V5Ga4 [I4/mmm] by PET-OMat-S (machine-learned potential) => energy of formation -0.1 eV per atom
Re5Si [Cmmm] by SevenNet-l3i5 (machine-learned potential) => energy of formation 0.1 eV per atom
ScCu2Zn [Pm-3m] by DFT (r2SCAN) => energy of formation -0.2 eV per atom
La4TiPS2 [P2/m] by PET-OMat-S (machine-learned potential) => energy of formation -1.2 eV per atom
Zn2GaIn [Pmma] by MS-PBEl (remark: doubtful: it includes the strain energy of another functional's geometry) => energy of formation 0.1 eV per atom
Mn3Pb3Se5Te [P3m1] by DFT (PBEsol) => energy of formation -0.3 eV per atom
PbLa3Te4 [Cmmm] by DFT (r2SCAN) => energy of formation -1.4 eV per atom
Rh5MgAl4 [P4/mmm] by DFT (r2SCAN) => energy of formation -1.1 eV per atom
SiC7 [Cm] by r2SCAN-L (remark: doubtful: it includes the strain energy of another functional's geometry) => energy of formation 0.4 eV per atom
Ca2WO4 [I4/mmm] by DFT (r2SCAN) => energy of formation -2.7 eV per atom
La2Cu2Au3 [C2/m] by DFT (PBEsol) => energy of formation -0.5 eV per atom
MgGa2SnO6 [R3] by DFT-LDA (remark: doubtful: it includes the strain energy of another functional's geometry) => energy of formation -2.3 eV per atom